{"formula": "elemental ruthenium (Ru)", "sg": "P6_3/mmc", "case": "S hopping between interstitial positions, in the slowest direction, along [001]", "xc": "PBEsol + harmonic transition-state theory on rescaled r²SCAN geometries and vibrations", "remark": "not checked against measurements; the small cell strains the interstitial, raising its energy; the small cell strains the saddle, raising its energy; most of the impurity would be trapped at vacancies, so a measured diffusivity would be lower", "log10 of the diffusivity in m²/s (100 °C)": -21.5, "log10 of the diffusivity in m²/s (400 °C)": -14.8, "log10 of the diffusivity in m²/s (800 °C)": -11.7, "activation energy of diffusion (Arrhenius slope at 400 °C) [eV]": 1.11, "log10 of the diffusion prefactor D0 in m²/s (400 °C)": -6.4}
{"formula": "amorphous phase of In-Ga-Zn-O with 1:4:1 cation stoichiometry", "case": "In atom (bonded to 5 O; to 6 O without the defect; 2.60 Å from the defect) at an O vacancy (charge +2; the missing O was bonded to 1 In, 1 Ga and 1 Zn; nearest metals Ga at 2.4 Å, Zn at 2.6 Å, In at 2.6 Å, Ga at 2.8 Å and Ga at 2.9 Å)", "xc": "HSE06 on r²SCAN geometries", "remark": "such values missed their lab check, which had only other elements; a learned potential made the glass; the sign means little, as η is near 1", "quadrupole coupling C_Q of ¹¹⁵In [MHz]": -204}
{"formula": "ruthenium monosilicide (RuSi)", "sg": "Pm-3m", "case": "Co hopping between interstitial positions", "xc": "optB86b-vdW on r²SCAN geometries", "remark": "not checked against measurements", "migration barrier (in all three dimensions) [eV]": 0.26, "solution energy at the highest saddle (against bulk Co) [eV]": 5.46}
{"formula": "monoclinic ZrO2(-111), initially bare, with O replaced by 2 F at 0.8 per nm²", "case": "recoil ejection of F from the surface, kick along the outward normal to the F atom, which has 2 F-Zr bonds to the surface and lies 0.18 Å below the highest atom, 1.33 nm² cell at 0 K, one trajectory after a recoil of 8.194 eV", "xc": "r²SCAN molecular dynamics", "remark": "the fragment may still share charge with the slab where its flight was stopped", "gain in potential energy (at 55.68 fs) [eV]": 5.79}
{"formula": "8-formula-unit perovskite SrHfO3 cell containing 2 Er in place of Hf and 1 vacant O site", "case": "lowest arrangement found, stress-free, space group Pm", "xc": "DD-PBE0 on r²SCAN+rVV10 geometries", "remark": "not checked against measurements; 4f levels left out", "calculated band gap [eV]": 4.79}
{"formula": "amorphous phase of In-Ga-Zn-O with 5:1:6 cation stoichiometry", "case": "Zn atom (bonded to 3 O at 1.86 to 1.93 Å), defect-free, quenched sample 5", "xc": "r²SCAN with semicore states", "remark": "such values missed their lab check; a learned potential made the glass", "quadrupole coupling C_Q of ⁶⁷Zn [MHz]": 50.9}
{"formula": "nickel monosilicide (NiSi)", "sg": "Pnma", "case": "random distribution of Sn on the Si sublattice, 12.0 per 100 lattice sites, or 24% of the Si sites", "xc": "LDA on PBEsol geometries", "density of states at the Fermi level [states/(eV atom)]": 0.30}
{"formula": "amorphous In-Zn oxide (In:Zn = 5:1)", "case": "O atom (bonded to 2 In and 2 Zn; to 3 In and 1 Zn without the defect; 2.76 Å from the defect) at an O vacancy holding two H (charge 0; as two H on metals; the missing O was bonded to 3 In; nearest metals In at 1.8 Å, In at 2.2 Å, In at 2.3 Å, In at 3.1 Å and In at 3.3 Å)", "xc": "HSE06 on r²SCAN geometries", "remark": "such values missed their lab check; a learned potential made the glass; includes a lasting rearrangement of the glass", "quadrupole coupling C_Q of ¹⁷O [MHz]": 3.29}
{"formula": "amorphous Ga-Zn-O with Ga:Zn = 5:1", "case": "Ga atom (bonded to 5 O; 3.66 Å from the defect) at an O vacancy (charge 0; the missing O was bonded to 3 Ga; nearest metals Ga at 1.5 Å, Ga at 1.6 Å, Ga at 2.1 Å, Ga at 3.6 Å and Ga at 3.7 Å)", "xc": "r²SCAN", "remark": "not checked against measurements; a learned potential made the glass; with the core hole its sign may differ", "initial-state Ga 1s binding-energy shift (relative to its element's mean in the defect-free film) [eV]": -0.28, "initial-state Ga 1s binding-energy shift (relative to the same atom without the defect) [eV]": 0.04}
{"formula": "glassy In2O3", "case": "O atom (bonded to 4 In; 3.77 Å from the defect) at an O vacancy holding two H (charge +2; as one H on metal and a hydroxyl; the missing O was bonded to 4 In; nearest metals In at 2.1 Å, In at 2.1 Å, In at 2.4 Å, In at 2.6 Å and In at 3.5 Å)", "xc": "r²SCAN", "remark": "not checked against measurements; a learned potential made the glass; without the cell's charged background, about 0.2 eV higher per unit of positive charge; with the core hole its sign may differ", "initial-state O 1s binding-energy shift (relative to its element's mean in the defect-free film) [eV]": -0.07, "initial-state O 1s binding-energy shift (relative to the same atom without the defect) [eV]": 0.07}
{"formula": "TiO2-terminated (001) surface of tetragonal SrTiO3, bare before adsorbing 7.4 HCl per nm²", "case": "1.21 nm² cell", "xc": "r²SCAN+rVV10", "remark": "a rebuilt layer, which a real surface needn't reach; from a provisional projection", "mean H-O ICOHP (added H bonded to 1 O) [eV]": -9.33, "mean H-O bond order ICOBI (added H bonded to 1 O)": 0.77}
{"formula": "gas-phase insertion reaction of SiF2 with YCl3 giving Y(SiClF2)Cl2", "xc": "PW6B95-D3(BJ)//ωB97X-D3(BJ)", "remark": "the same calculation in ωB97M-V missed its lab check on transition metals' reaction enthalpies; the bond is only partly broken in the product", "reaction enthalpy at 298 K [kJ/mol]": -75.3}
{"formula": "clean Rh(111) surface", "case": "C atom (bonded to 3 H and N, and to Rh of the surface) of intact adsorbed Ta(NMe2)5, coverage 1.01 per nm²", "xc": "PBEsol ΔSCF on r²SCAN+rVV10 geometries", "remark": "not checked against measurements; at best metastable, as a reacted form is lower", "core-level C 1s binding-energy shift (relative to C bonded to 3 H and N in gaseous Ta(NMe2)5, after adding the adsorbate-free surface's work function) [eV]": -0.20}
{"formula": "gas-phase dissociative electron attachment e⁻ + Zr(OMe)4(OMe2) → Zr(OMe)3(OMe2) + OCH3⁻", "xc": "ωB97M-V//ωB97X-D3(BJ)", "remark": "not checked against measurements", "thermochemical threshold energy at 0 K [eV]": 3.36}
{"formula": "h-BN-like Zn0.67Mg0.33O with 4.17% La and 2.08% compensating vacancies on the cation sublattice, constrained to be planar", "case": "stress-free, one quasi-random Zn29Mg16La2O48 cell", "xc": "r²SCAN+rVV10", "volume per cation site [Å³]": 22.88, "c/a ratio": 1.264}
{"formula": "amorphous phase of In-Ga-Zn-O with 2:1:1 cation stoichiometry", "case": "O atom (bonded to 1 In and 2 Ga; 3.02 Å from the defect) at an O vacancy (charge 0; the missing O was bonded to 3 In and 1 Zn; nearest metals In at 1.8 Å, Zn at 2.1 Å, In at 2.3 Å, In at 2.3 Å and Ga at 3.3 Å)", "xc": "HSE06 on r²SCAN geometries", "remark": "such values missed their lab check; a learned potential made the glass; the sign means little, as η is near 1", "quadrupole coupling C_Q of ¹⁷O [MHz]": -5.13}